DFT results

| Compound | Symmetry | System | Functional | Remark | Result |
|---|---|---|---|---|---|
| C24H18N6 | P-1, triclinic | 0.5 GPa | rVV10 | - | lowest zone-centre optic mode frequency (negative when imaginary) 42.20 cm-1 |
| TiW2Mo4Al | R3m | +2% uniaxial strain along [0001] | MS-PBEl | - | N(E) within ~0.4 eV of EF 0.838 states/eV per atom |
| Cu2GeS3 | Imm2, orthorhombic | - | MS-PBEl | - | N(E) within ~0.2 eV of EF 0.069 states/eV per atom |
| C16H10HgN4O2 | P-1, triclinic | 3 GPa | r²SCAN+D3(BJ) | - | computed band-gap energy 1.71 eV |
| KNaZnO2 | C2/m, monoclinic | - | DFT-PBEsol | - | formation energy per atom -1.35 eV atom⁻¹ |
| ZrIrZn5 | P4/mmm | - | PET-OMat-S (machine-learned potential) | - | lowest zone-centre optic mode frequency (negative when imaginary) 59.28 cm-1 |
| CrAl | Pm-3m, cubic | - | LAK | not the ground state | computed band-gap energy 0.00 eV |
| PbZrO3 | P21/m, monoclinic | +2.4% strain along [010], no Poisson relaxation | DFT-HSE06 | - | mean nearest-neighbour distance 2.110 Å; shortest Pb nearest-neighbour distance 2.225 Å; distance from Pb to its farthest first-shell neighbor 2.350 Å |
| FeIrPdGa | F-43m, cubic | - | HSE12s | - | computed band-gap energy 0.00 eV |
| Pd5Ag2As | I4/mmm, tetragonal | - | DFT-r2SCAN | - | formation energy per atom -0.15 eV atom⁻¹ |
| In3PtAu2 | P4/mmm | - | HSE03 | - | N(E) within ~0.2 eV of EF 0.278 states/eV per atom |
| OCl2 | I41/amd, tetragonal | 0.5 GPa | B3LYP | - | computed band-gap energy 3.03 eV |
| Fe6RuGe | P4/mmm, tetragonal | - | PET-OMat-S (machine-learned potential) | - | elastic modulus C44 112.3 GPa; VRH Poisson's ratio 0.266; polycrystalline longitudinal elastic wave velocity vl 5.012 km s⁻¹; transverse acoustic velocity vT in polycrystalline form 2.831 km s⁻¹; Debye temperature ΘD from the average sound velocity 409.3 K |
| AlGa3AsSb3 | P3m1, trigonal | +2% (0001) biaxial strain | DFT-r2SCAN | - | lattice parameter along the a axis 4.340 Å; c lattice constant 13.94 Å; volumetric mass density 4.938 g/cm^3; mean nearest-neighbour distance 2.610 Å; shortest Sb nearest-neighbour distance 2.660 Å; distance from Sb to its farthest first-shell neighbor 2.683 Å |
| Na4KI5 | R-3m, rhombohedral | fixed Na4AgI5 cell | DFT-HSE06 | - | computed minimum direct energy gap 4.856 eV |
| ZrMnIr | Imma, orthorhombic | - | DFT (LDA) | - | magnetic moment per atom 0.00 μB/atom |
| Re5Al | Cmmm, orthorhombic | - | WC | - | N(E) within ~0.2 eV of EF 0.960 states/eV per atom |
| Pd3CoPtNi5 | Pm, monoclinic | -1.5% (001) biaxial strain | DFT-PBEsol | - | lattice parameter along the a axis 6.244 Å; b-axis lattice constant 2.589 Å; c lattice constant 7.689 Å; volumetric mass density 11.94 g/cm^3; mean nearest-neighbour distance 2.500 Å; shortest Ni nearest-neighbour distance 2.460 Å |
| CaP4 | P21/c, monoclinic | - | DFT-r2SCAN | - | formation energy per atom -0.60 eV atom⁻¹ |
| MnZrO3 | R3c, rhombohedral | - | PET-OMat-S (machine-learned potential) | - | atomic volume 12.5 Å3/atom |
| PbSi5C3Ge3 | P3m1 | - | DFT-PBEsol | - | N(E) within ~0.4 eV of EF 0.280 states/eV per atom |
| Ti2HfS4Se2 | Cm | at 8 GPa | DFT (LDA) | - | atomic volume 17.3 Å3/atom |
| Nb2Ru2GeSi | Pmc21, orthorhombic | - | OFR2 | doubtful: it includes the strain energy of another functional's geometry | formation energy per atom -0.54 eV atom⁻¹ |
| LuTaSe4 | P2/c, monoclinic | [001]–[010] shear strain: +1.8% | DFT-r2SCAN | - | mean nearest-neighbour distance 2.560 Å; shortest Ta nearest-neighbour distance 2.428 Å; distance from Ta to its farthest first-shell neighbor 2.666 Å |
| FrAg2CuS2 | C2/m, monoclinic | - | DFT-PBEsol | - | CBM effective mass 0.45 mₑ |
| MnNi2In3 | P4/mmm, tetragonal | 6 GPa | PBEsol+DMFT | - | max. long-lived d moment (PM state) 2.981 μB; largest instantaneous d-shell moment m_inst 3.243 μB |
| Al3B4N7 | R3m | -1% uniaxial strain along [11-20] | PET-MAD-S 1.6 (machine-learned potential) | - | atomic volume 7.8 Å3/atom |
| Mg6SSe4Te | P3m1, trigonal | - | DFT-PBEsol | - | atomic volume 26.6 Å3/atom |
| AsAl4B3N8 | P3m1, trigonal | - | rev-vdW-DF2 | - | computed minimum direct energy gap 0.770 eV |
| C2As2F12N2Te4 | P21/c, monoclinic | 4 GPa | HSE06+D3(BJ) | doubtful | orientationally averaged effective hole mass (harmonic average) 2.013 mₑ |
| Pb3Sn3SSe5 | P3m1, trigonal | - | M06-SX | - | computed band-gap energy 0.44 eV |
| La2Mn4RhB4 | Fmmm, orthorhombic | - | PBEsol+SOC | - | N(E) within ~0.4 eV of EF 0.684 states/eV per atom; largest single-site spin moment (m_max) 1.909 μB; largest magnitude of the atomic orbital moment μL 0.028 μB |